We ran r2SCAN shifted to the HSE06 gap + spin-orbit coupling on Ca3PbF2 (Cmcm) and found that its theoretical onset above band gap is 0.11 eV, its onset of direct absorption at 10 per μm is 1.48 eV, its direct absorption at 589 nm is 53 per μm and its efficiency of an ideal solar cell 0.5 μm thick by direct absorption is 28.7 %. We ran r2SCAN+U on monoclinic Cr4Si2O7Br2 (Pc) and found that its electrons per atom (filled shells, Cr 3d) is 4.4, its band centre from the valence band top (filled shells, Cr 3d) is -1.82 eV, its electrons per atom (filled shells, Si 3p) is 0.9, its band centre from the valence band top (filled shells, Si 3p) is -6.98 eV, its electrons per atom (filled shells, O 2p) is 5.1 and its band centre from the valence band top (filled shells, O 2p) is -5.50 eV.